DFT results

At the r2SCAN level, trigonal Ti4Al2CO [P-3m1] shows a B_0 of 155 GPa.